| Crystal | Symmetry | Case | Method | Remark | Result |
|---|---|---|---|---|---|
| pyrochlore-type indium disilicate | - | at a temperature of 300 K | DFT-r2SCAN | - | phonon frequency at 50% of cumulative κ_lat (grain size 100 nm) 140 cm⁻¹; phonon frequency at 90% of cumulative κ_lat (grain size 100 nm) 553 cm⁻¹ |
| gadolinium calcium oxyborate (Ca4GdO(BO3)3) | Cm | - | r²SCAN and HSE06 | - | max. thickness-shear k² 8.3 %; maximum effective transverse piezoelectric coefficient e31,f 0.69 C m⁻²; maximum harvesting FOM (e31,f)²/(ε_0ε_r) 4.9 GPa |
| Li3PrBi2 | P-3m1 | - | DFT-HSE06 | - | intrinsic a-axis conductivity per unit relaxation time (σa/τ) at room temperature 1.9 ×10¹⁸ per Ω m s; intrinsic a-axis conductivity per unit relaxation time (σa/τ) at T = 600 K 4.3 ×10¹⁸ per Ω m s; intrinsic a-axis conductivity per unit relaxation time (σa/τ) at T = 900 K 7.9 ×10¹⁸ per Ω m s; undoped conductivity σ along lattice vector c divided by scattering time τ at room temperature 5.4 ×10¹⁸ per Ω m s; undoped conductivity σ along lattice vector c divided by scattering time τ at 600 K 10 ×10¹⁸ per Ω m s; undoped conductivity σ along lattice vector c divided by scattering time τ at 900 K 16 ×10¹⁸ per Ω m s |
| Ti2FePtSb2 | I-42d | - | DFT-r2SCAN | - | highest polar longitudinal optical phonon frequency 326 cm⁻¹ |
| Sr3Ga3Ge2NbO14 | P321 | - | DFT-r2SCAN | - | max. thickness-shear k² 3.0 %; maximum effective transverse piezoelectric coefficient e31,f 0.53 C m⁻²; maximum harvesting FOM (e31,f)²/(ε_0ε_r) 2.6 GPa |
| Bi2Cu2O2SeS | P4mm | - | DFT-HSE06 | - | high-frequency relative permittivity 10.0; refractive index 3.16; linear birefringence 0.217; reflectivity below the band gap 0.270; electronic part of the polarisability (αel) 24.0 Å³ per formula unit |
| MgZn2-type YbCd2 | - | - | DFT-r2SCAN | - | Δa/a (%) per 1% ΔV/V 0.34; percentage change in lattice constant c for a volume change of 1% 0.31 |
| Ag3NbSe2S2 | Cmm2 | - | r²SCAN and r²SCAN+rVV10 | signs depend on the cell's orientation | electronic term of the EO tensor element r33 0.92 pm/V; electronic term of the EO tensor element r51 -0.69 pm/V; electronic term of the EO tensor element r23 0.46 pm/V; electronic term of the EO tensor element r13 -0.69 pm/V; electronic term of the EO tensor element r42 0.47 pm/V |
| Fe(SeO4)F | C2/c | at a temperature of 600 K | r²SCAN+U | - | a-axis κph within one 100 nm crystallite 2.2 W/(m·K); phonon thermal conductivity in the b direction inside one 100 nm grain 1.1 W/(m·K); κL along c in a single 100 nm grain 2.2 W/(m·K) |
| Al5Sb3Te3 | Pmm2 | - | r²SCAN+rVV10 | - | Al-projected mean phonon frequency 279 cm⁻¹; Sb-projected mean phonon frequency 122 cm⁻¹; Te-projected mean phonon frequency 97 cm⁻¹ |
| TlTmSe2 | R-3m | holes | DFT-HSE06 | - | Seebeck coefficient at 600 K and a carrier concentration of 1e+18 cm⁻³ 426 μV/K; Seebeck coefficient at 600 K and a carrier concentration of 1e+19 cm⁻³ 235 μV/K; Seebeck coefficient at 600 K and a carrier concentration of 1e+20 cm⁻³ 85 μV/K |
| perovskite SrHfS3 | Pnma | - | r²SCAN + SOC | - | undoped electrical conductivity over relaxation time at 900 K 0.00020 ×10¹⁸ per Ω m s |